First-principles data

When a neutral Na interstitial in NaInSb (P1) (36-atom cell, from the pure elements) is calculated with SCAN+rVV10 (remark: doubtful: it includes the strain energy of another functional's geometry), the formation enthalpy is -0.6 eV.

We ran MACE-MPA-0 (machine-learned potential) on a neutral germanium self-interstitial in ordered Ge0.125Si0.875 (P-4m2) (in the germanium-rich limit, using a cell of 64 atoms) and found that its formation enthalpy is 3.0 eV.

We ran r²SCAN on neutral tellurium on the germanium site (next to 1 Se and 5 Te) in Sn2Ge4SeTe5 (Pm) (48-atom supercell, referenced to the pure elements) and found that its formation enthalpy is 1.2 eV.

We ran optB88-vdW on a neutral F interstitial in HfTiSe4 (Imma) (24-atom cell, from the pure elements) (remark: doubtful: it includes the strain energy of another functional's geometry) and found that its formation enthalpy is -0.6 eV.

We ran r²SCAN on neutral gold on the tin site (site 1 of 3) in Au4Ga3Sn3 (P3m1) (40-atom supercell, referenced to the pure elements) (remark: doubtful) and found that its formation enthalpy is 0.2 eV.

We ran PET-OMat-S (machine-learned potential) on a neutral In vacancy (site 1 of 3) in In3Ga5N8 (Pm) (32-atom cell, from the pure elements) and found that its formation enthalpy is 5.5 eV.

When the neutral lithium interstitial in CaB2NbO6 (R-3) (40-atom supercell, referenced to the pure elements) is calculated with GGA-PBEsol, the formation enthalpy is 0.7 eV.

We ran HSE on a neutral sulfur vacancy (site 2 of 3) in ordered CdS0.6Te0.4 (Cm) (30-atom supercell, referenced to the pure elements) and found that its formation enthalpy is 3.0 eV.

When neutral arsenic on the chromium site in CrAsTe (P213) (24-atom supercell, referenced to the pure elements) is calculated with r²SCAN, the formation enthalpy is 1.6 eV.

When a neutral indium vacancy (site 8 of 8) in ordered InP0.75As0.25 (Pm) (32-atom supercell, referenced to the pure elements) is calculated with SevenNet-l3i5 (machine-learned potential), the formation enthalpy is 2.5 eV.

We ran r²SCAN on the neutral hydrogen interstitial in Be12Pd (I4/mmm) (in the beryllium-rich limit, using a cell of 52 atoms) and found that its formation enthalpy is 1.2 eV.

We ran r2SCAN+rVV10+SOC on a neutral antimony vacancy in Ta2NbSb (P42/mmc) (32-atom supercell, referenced to the pure elements) and found that its formation enthalpy is 5.6 eV.

We ran DFT-LDA on neutral rhodium on the cobalt site in Rh2CoAl4 (P4/mmm) (28-atom supercell, referenced to the pure elements) (remark: doubtful: it includes the strain energy of another functional's geometry) and found that its formation enthalpy is -1.0 eV.

We ran optB86b-vdW on a neutral copper vacancy in RuCo2CuAl4 (R-3m) (32-atom supercell, referenced to the pure elements) (remark: doubtful: it includes the strain energy of another functional's geometry) and found that its formation enthalpy is 0.3 eV.

When neutral iron on the cobalt site in CsCl-type CoFe (in the iron-rich limit, using a cell of 32 atoms) is calculated with r²SCAN, the formation enthalpy is -0.3 eV.

We ran r²SCAN on a neutral phosphorus vacancy in Zr2CuP (Amm2) (28-atom supercell, referenced to the pure elements) and found that its formation enthalpy is 5.0 eV.

When a neutral platinum vacancy (5-fold site) in Y2Pt3AuGa4 (P-4m2) (30-atom supercell, referenced to the pure elements) is calculated with AM05 (remark: doubtful: it includes the strain energy of another functional's geometry), the formation enthalpy is 2.0 eV.

When neutral cadmium on the zinc site (site 1 of 4) in ordered Cd0.2Zn0.8S (Cm) (30-atom supercell, referenced to the pure elements) is calculated with r²SCAN, the formation enthalpy is 0.5 eV.

We ran HSE on a neutral Ta-on-Al antisite (12-fold site) in TaCoAl5 (P4/mmm) (28-atom cell, from the pure elements) (remark: doubtful: it includes the strain energy of another functional's geometry) and found that its formation enthalpy is -0.4 eV.

We ran r2SCAN-L on a neutral titanium vacancy in TiNi4Au (F-43m) (24-atom supercell, referenced to the pure elements) (remark: doubtful: it includes the strain energy of another functional's geometry) and found that its formation enthalpy is 4.1 eV.

When a neutral vanadium vacancy in Ba2SrV2O8 (R-3m) (26-atom supercell, referenced to the pure elements) is calculated with r²SCAN (remark: doubtful: the cell's symmetry or starting geometry may have kept it from a lower structure), the formation enthalpy is 14.2 eV.

We ran HSE on neutral molybdenum on the zirconium site (3-fold site) in ZrMoCN (P3) (36-atom supercell, referenced to the pure elements) (remark: doubtful: it includes the strain energy of another functional's geometry) and found that its formation enthalpy is 0.9 eV.

We ran AM05 on a neutral mercury vacancy in Hg2SiTe4 (I-42m) (35-atom supercell, referenced to the pure elements) (remark: doubtful: it includes the strain energy of another functional's geometry) and found that its formation enthalpy is 1.7 eV.

We ran HSE on a neutral iridium vacancy (site 2 of 3) in Ca2Ir4ZnGa3 (P-4m2) (40-atom supercell, referenced to the pure elements) (remark: doubtful: it includes the strain energy of another functional's geometry) and found that its formation enthalpy is 1.4 eV.

When a neutral H interstitial in BaZrGeO5 (C2/c) (32-atom cell, from the pure elements) is calculated with SevenNet-l3i5 (machine-learned potential), the formation enthalpy is 0.5 eV.

When a neutral Pt vacancy (4-fold site) in Y2Pt3PdGe4 (P-4m2) (30-atom cell, from the pure elements) is calculated with GGA-PBEsol, the formation enthalpy is 1.8 eV.

We ran r²SCAN on neutral indium on the gold site in AuInSb (F-43m) (48-atom supercell, referenced to the pure elements) and found that its formation enthalpy is 0.7 eV.

We ran AM05 on neutral mercury on the titanium site in Ti2HgBr4 (C2/m) (28-atom supercell, referenced to the pure elements) (remark: doubtful: it includes the strain energy of another functional's geometry) and found that its formation enthalpy is 2.7 eV.

When a neutral Ag vacancy (site 2 of 2) in NaAg2SbBr6 (R3) (30-atom cell, from the pure elements) is calculated with r2SCAN+D3(BJ)-ATM, the formation enthalpy is 0.9 eV.

We ran HSE on a neutral silver vacancy in AgIn2 (Fm-3m) (in the silver-rich limit, using a cell of 24 atoms) (remark: doubtful: it includes the strain energy of another functional's geometry) and found that its formation enthalpy is 0.5 eV.

We ran HSE on a neutral Pd-on-Mg antisite in Mg2Pd3As2 (C2/m) (28-atom cell, from the pure elements) (remark: doubtful: it includes the strain energy of another functional's geometry) and found that its formation enthalpy is 0.7 eV.

We ran r2SCAN+rVV10 on a neutral Zn vacancy in Hg2Zn2OF6 (Fd-3m) (44-atom cell, from the pure elements) and found that its formation enthalpy is 7.9 eV.